Calculated properties

monoclinic NaGdBr₄ (P2/c, monoclinic) by PBEsol, at the ground state's structure => estimated energy of the trivalent cerium 5d state below the bottom of the conduction band 1.05 eV
cubic Cs₂KYH₆ (Fm3̄m, cubic) by r²SCAN+U, at the ground state's structure => estimated energy of the trivalent cerium 5d state below the bottom of the conduction band 0.88 eV